Simulation summary

According to HSE, an O vacancy with 2 N in place of 2 O beside it near the interface of amorphous Al$_{2}$O$_{3}$ on amorphous InGa$_{3}$Zn$_{2}$O$_{8}$ (in the amorphous InGa$_{3}$Zn$_{2}$O$_{8}$, 0.3 Å away from interface 1) (remark: one site in one model; involves a charge at which two N have bonded as N2 or its anion; includes a wider rearrangement of the stack; this method missed its lab check) has a defect level (+5/+3) above E$_{V}$ of a-InGa$_{3}$Zn$_{2}$O$_{8}$ of 2.02 eV. At the optB88-vdW on rev-vdW-DF2 geometries level, an ordered monolayer of the aminosilane C10H17NSi (O-H* + R-SiMe2(NMe2) → O-SiMe2R* + HNMe2, R = phenyl) on m-HfO$_{2}$(001) (hydroxylated, 7.6 bridging OH per nm²) (2.53 molecules/nm², 2 per cell) (remark: this kind of calculation missed its lab check; such changes were mostly too negative) shows a ΔΦ (vacuum level shift, no band bending) of -0.48 eV. At the HISS level, a P vacancy near the interface of pseudomorphic In0.5Ga0.5P on GaAs(001) (6.3 Å into the In0.5Ga0.5P from interface 1, at a site bonded to 2 Ga + 2 In) (remark: one site in one model; includes a wider rearrangement of the stack; the same calculation in HSE06 missed its lab check) shows an effective correlation energy U_eff at charge state -2 of -0.01 eV. At the DFT-LDA level, rock-salt MgO with 1 Zr for Mg and 2 Li for Mg in 16 formula units (lowest arrangement found, stress-free, space group Cm, pseudocubic axes a ≤ b ≤ c) (remark: not checked against measurements; includes local shifts around the defects) shows a mean polar displacement Δ_Mg along a of 0.004 Å, a site-averaged Mg polar displacement δ$_{b}$ of 0.000 Å, a mean polar displacement Δ_Mg along c of 0.005 Å and an ionic polarization calculated from formal charges of 1.0 μC/cm2. At the HSE level, interstitial H in a non-crystalline In-Hf-Zn mixed oxide (In:Hf:Zn = 3:1:2 by moles of metal) (N = 145 atoms, sample 5, E$_{F}$ − E$_{CBM}$ = 0, with respect to ½H$_{2}$) (remark: a learned potential made the glass; the activation energy is too high, to judge by measurements on In-Ga-Zn oxides) shows an E$_{f}$ + E$_{m}$ (lowest formation energy, long-range migration barrier), q = +1 of 0.55 eV. According to r²SCAN, the hydrogen–scandium complex ($\mathrm{H_{i}}$–$\mathrm{Sc_{Mg}}$) in MgO (energetically preferred configuration in each charge state) (remark: the pair may not be bound; not checked against measurements) has a trap level E$_{t}$ − E$_{v}$ (+2/0) of 3.15 eV, a rate of change with pressure of E$_{T}$ − E$_{V}$ for the (+2/0) level of 0 meV/GPa and a d[E$_{C}$ − ε(+2/0)]/dP of 61 meV/GPa. At the r²SCAN+rVV10 level, a 2-atom Co cluster on CH$_{3}$-terminated Si(111), with one CH$_{3}$ per top-layer Si atom (lowest-energy structure found, unreacted with the surface) (remark: this method missed its lab check; may include a change of the surface itself; an atom lies within the surface; the lowest form lies wholly beneath the top layer; includes the cost of raising sunken adatoms to the surface; a much lower form may have been missed; the flat form isn't level) shows a cluster binding energy per atom vs. separated adatoms on the surface (positive = bound) of 0.17 eV and a dissociation energy for loss of one atom as an isolated adatom of 0.35 eV. According to HISS, interstitial H near the interface of pseudomorphic Si on Si0.75Ge0.25(001) (6.8 Å into the Si from interface 1, bonded to 2 Si at charge +1, bonded to 1 Si at charge -1) (remark: one site in one model; shallow levels aren't counted; its depth differs with its charge) has a preferred charge state in the p-type limit (Fermi level at the Si$_{0.75}$Ge$_{0.25}$ VBM) of 1 e and a thermodynamically stable charge state at E$_{F}$ = E$_{CBM}$ in Si$_{0.75}$Ge$_{0.25}$ of -1 e. At the r²SCAN ΔSCF on r²SCAN+rVV10 geometries level, an F atom (in F5W; bonded to W; F-W 1.87 Å) of the adsorbed product of the step WF6 → WF5* + F* on pristine Pd(111) (at a coverage of 0.95/nm²) (remark: its lab check passed, but had no case like this; the product may have lower forms; a charge-transfer final state, so the main line may lie higher) shows a BE(F 1s) relative to the Fermi edge with single-line experimental calibration of 683.22 eV. At the harmonic transition-state theory on RPBE//rev-vdW-DF2 level, the bond scission of adsorbed Al(CH$_{2}$CHCH$_{2}$)(CH$_{3}$) that gives Al(CH$_{3}$)* and CH$_{2}$CHCH$_{2}$* on the Al-terminated (10$\bar{1}$1) surface of Ni$_{2}$Al$_{3}$ shows a log10 of the forward rate coefficient in s⁻¹ at 200 °C of 10.1, a log10 of the forward rate coefficient in s⁻¹ at 300 °C of 10.6, a log10 of the forward rate coefficient in s⁻¹ at 400 °C of 11.0 and a log10 of the backward rate constant in site⁻¹ s⁻¹ at 300 °C and unit coverages of 3.3. At the r²SCAN+rVV10 level, one Re atom on suspended single-layer 1T-TiS$_{2}$ with a closest-spaced pair of V_S, one per face (landing site, 46 atoms in the sheet supercell) shows a work function on the side with the atom of 5.45 eV. According to r²SCAN, wurtzite AlN doped with Hf (6.25% of cation sites), charge-compensated by cation vacancies (2.08% of cation sites) ((0001) film, +1% biaxial strain, one Al$_{44}$Hf$_{3}$N$_{48}$ SQS, lowest-barrier unconstrained switching path found, 48 f.u.) (remark: not checked against measurements) has a transition-state energy for polarization switching, relative to the initial polar state of 74.1 meV per formula unit. At the r²SCAN+rVV10//rev-vdW-DF2 level, the reaction H2* → 2 H* on Al-terminated RuAl(100) precovered with 20.5 H per nm² (lateral cell area: 1.07 nm²) (remark: not checked against measurements) shows a ΔE$_{rxn}$ (species adsorbed separately) of 0.52 eV. At the LAK on r²SCAN geometries level, an O atom (bonded to 1 In and 3 Zn at 1.93 to 2.23 Å) in amorphous ternary oxide containing indium and zinc in a mole ratio of 1 to 5 (quenched structure 6, no defects) (remark: such values missed their lab check; a learned potential made the glass) shows a ¹⁷O quadrupole coupling constant (C_Q) of -1.77 MHz. According to transition-state theory on HSE06//r²SCAN+rVV10 with r²SCAN+rVV10's prefactor, a single Zn adatom on bare InAs(110) (remark: the same calculation in r2SCAN+rVV10 missed its lab check on barriers) has a surface-diffusion hop rate per path, second-lowest-barrier direction, 25 °C of 4800 s⁻¹, a surface-diffusion hop rate per path, second-lowest-barrier direction, 100 °C of 410000 s⁻¹, a surface-diffusion hop rate per path, second-lowest-barrier direction, 250 °C of 6.7e+07 s⁻¹ and a surface-diffusion hop rate per path, second-lowest-barrier direction, 400 °C of 1.1e+09 s⁻¹. According to PBEsol ΔSCF on r²SCAN+rVV10 geometries, a C atom (in C2CoNO3; bonded to O and Co; one of 2 alike) of the adsorbed product of the step Co(CO)3(NO) → Co(CO)2(NO)* + CO on (0001)-oriented β-Si$_{3}$N$_{4}$ with surface concentrations of 6.0 × 10¹⁴ NH$_{2}$/cm² and 6.0 × 10¹⁴ NH/cm² (at a coverage of 0.67/nm²) (remark: not checked against measurements; the product may have lower forms; less sure, as electrons probably drifted into a level that the hole pulls down) has a binding-energy shift ΔE$_{b}$ of the C 1s photoemission peak, taking C attached to both O and Co in gas-phase Co(CO)$_{3}$(NO) as zero of -2.97 eV. At the HSE level, Zr on Ga's site next to a vacancy of O in β-Ga2O3 (C2/m) (on the Ga site with 6 O neighbours at a mean 2.00 Å and the O site with 3 Ga neighbours at a mean 1.87 Å, net spin 1 μB at charge +2 and 0 μB at charge +1, in a metastable form at charge +2) (remark: one charge is never the lowest (negative U); the pair isn't bound at some charges; such barriers missed their lab check, and real ones can be far lower) shows a Marcus barrier for electron capture in charge state +2 of 0.31 eV. At the r²SCAN level, a missing In atom near the interface of Al$_{2}$O$_{3}$ on In$_{0.5}$Ga$_{0.5}$As(001) terminated by cations (3.3 Å into the In0.5Ga0.5As from interface 2, the lower cation-terminated (001) face of In0.5Ga0.5As against Al2O3, at a site bonded to 4 As) (remark: one site in one model; one charge is only metastable; includes a wider rearrangement of the stack; the defect moves or rebonds away from this site; the same calculation in HSE06 missed its lab check) shows a (0/-1) charge transition level above the VBM of In$_{0.5}$Ga$_{0.5}$As of -0.37 eV. At the r²SCAN+rVV10 level, the reaction Si-O + CH3OH → Si-OCH3 + H-O of one molecule with one Si-O bond in non-crystalline HfSiO$_{4}$ (one bond selected for low product energy, r = 1.59 Å, CN(attacked Si) = 4 O, CN(leaving O) = 1 Si + 1 Hf, angle at the leaving atom 103°) (remark: this method missed its lab check on reaction energies; a learned potential made the glass; other bonds change too; the search is unsure in glasses with a metal) shows a reaction energy relative to the gas-phase molecule and the pristine glass (negative = exothermic) of -1.06 eV. According to r²SCAN+rVV10, an N atom (in C4H11NSi; bonded to 2 C and Si, and to Ir of the surface) of reacted SiH3(NEt2) (split into C4H11NSi (on Ir and O), OH (with O from the slab, with no bond to the surface) and H (on Ir)) on Ir(111) slab with a p(2×2) array of O adatoms in threefold fcc positions (¼ monolayer) (at a coverage of 0.98/nm²) (remark: other products may be lower) has a length of the N–C bond of 1.50 Å, a length of the N–Si bond of 1.86 Å, a d(N–Ir_surf) of 2.24 Å and a vertical distance above the highest heavy atom of the adsorbate-free surface of 1.1 Å. According to ωB97M-V/SMD//B3LYP-D4, the H$_{2}$O$_{2}$-induced oxidation in water of the Cd–Te linkage in a Cd(OH)(H$_{2}$O)$_{2}$–TeH cluster representing CdTe (with 3 extra water molecules treated explicitly, 1 mol L⁻¹ etchant, oxidation via a multistep mechanism) (remark: this method missed its lab check; a structure keeps a stray imaginary mode; includes the metal's uptake of water; the metal may hold too few waters) has an electronic energy of the reactant complex relative to the isolated reactants of -74.3 kJ mol⁻¹, an electronic energy of the first intermediate relative to the separated reactants (with the bond whole and no new group other than water on the metal after the oxidant has split) of -237.6 kJ/mol, a TS2 electronic energy (H transfer, vs. free reactants) of -223.9 kJ mol⁻¹, an electronic energy of the second intermediate relative to the separated reactants (with the bond whole and no new group other than water on the metal after the oxidant has split) of -234.5 kJ/mol, a TS3 electronic energy referenced to the free reactants (Cd-O bond-forming step) of -219.3 kJ mol⁻¹ and an electronic energy of the third intermediate relative to the separated reactants (with the bond whole and a new group other than water on the metal after the oxidant has split) of -242.4 kJ/mol. At the r²SCAN+rVV10 level, one triplet O2 molecule in non-crystalline As$_{2}$Se$_{3}$ (most favorable site in one cell, center to nearest glass atom 2.79 Å before insertion, shortest contact after insertion 2.81 Å for O–As, no thermal motion) (remark: a learned potential made the glass; the search can miss sites where the gas takes an electron or reacts) shows a net Bader charge on the molecule of -0.17 e, a retained fraction of the free molecule's spin moment, m/m$_{free}$ of 0.93, an intramolecular bond distance of 1.240 Å, a greatest distance moved by any atom of the glass of 0.40 Å and a glass deformation energy E$_{def}$ of 0.07 eV. At the ωB97X-D3(BJ) level, the bimolecular gas-phase exchange RhHF$_{5}$ + SiH$_{4}$ → RhH$_{2}$F$_{4}$ + SiH$_{3}$F shows a length of the newly formed Si–F bond in the second product of 1.61 Å, a Si–F Mayer bond order in the second product (new bond) of 1.06 and a Hirshfeld (stockholder) charge on the second product's Si atom of 0.43 e. At the r²SCAN+rVV10 level, the ligand transfer F* + SiCl2(CH3)2 → Cl* + SiFCl(CH3)2, which hands Cl to a top Al atom (originally bonded to 5 F) on 5-coordinate surface site on α-AlF$_{3}$(01$\bar{1}$2) (A = 1.92 nm² per surface cell) (remark: not checked against measurements; the ligand ends on another atom) shows a reaction energy from the deepest bound state found to the separated products of 1.60 eV.